Computed values

formula, symmetry, theory, result
monoclinic silver copper fluoride AgCu₂F₄, "C2/c, no. 15", r²SCAN+U, Bader partial charge averaged over Ag sites 0.81 e; Bader partial charge averaged over Cu sites 1.07 e; Bader partial charge averaged over F sites -0.74 e
Ag4Br3Cl, Pmmn, r²SCAN+rVV10 shifted to the HSE06 gap, refractive index in the long-wavelength limit 2.02; high-frequency dielectric constant 4.06; refractive index n (λ = 589 nm) 2.10; Δn (long-wavelength limit) 0.033; Δn at 589 nm 0.032; direct absorption onset at α = 1 μm⁻¹ 2.72 eV
triclinic C₁₆H₁₆Ag₂F₆N₂O₆S₄, "P1̄, no. 2", HSE06, calculated band-gap energy 3.92 eV
triclinic cesium silver lead chloride CsAgPb₂Cl₆, "P1, no. 1", r²SCAN+rVV10, 5p-projected electron count per Cs site in the occupied bands 6.0; mean energy of the filled cesium 5p states measured from the valence band edge -7.24 eV; 4d-projected electron count per Ag site in the occupied bands 9.9; mean energy of the filled silver 4d states measured from the valence band edge -1.65 eV; 6s-projected electron count per Pb site in the occupied bands 2.0; mean energy of the filled lead 6s states measured from the valence band edge -6.43 eV